[DFT (PBEsol)] CaPb₄Se₄Te in I4/m, #87: volume per atom = 29.0 Å3/atom
[PET-OMat-S (machine-learned potential)] Mo-W-Al compound Mo₄WAl in C2/m, #12: volume per atom = 15.7 Å3/atom
[r2SCAN+D3(BJ)-ATM] Zr-Ru-Zn compound Zr₂RuZn in P4/mmm, #123: volume per atom = 17.7 Å3/atom
[r2SCAN+D3(BJ)] YPdGa2 in Cmcm: volume per atom = 18.0 Å3/atom
[DFT-LDA] Ba2TeH2 in I4/mmm: volume per atom = 24.8 Å3/atom
[DFT (PBEsol)] vanadium nickel arsenide (VNi₅As) in P4/mmm, #123: volume per atom = 11.8 Å3/atom
[r2SCAN meta-GGA] Cd-Y-Ag compound Cd₃Y₄Ag in P4/mmm, #123: volume per atom = 25.5 Å3/atom
[r2SCAN meta-GGA] CsMnBiCl6 in P312: volume per atom = 35.2 Å3/atom
[PET-OMat-S (machine-learned potential)] Ge₂SeSnTe₂ in Cm, #8: volume per atom = 28.7 Å3/atom
[r2SCAN meta-GGA] ordered Cd₀.₈Hg₀.₂O in I4/m, #87: volume per atom = 13.5 Å3/atom
[HSE06 hybrid DFT] BaSr3SeTe3 in Amm2: volume per atom = 37.3 Å3/atom
[DFT (PBEsol)] AsBiF₂Sr₂Zn₂ in Imma, #74: volume per atom = 20.5 Å3/atom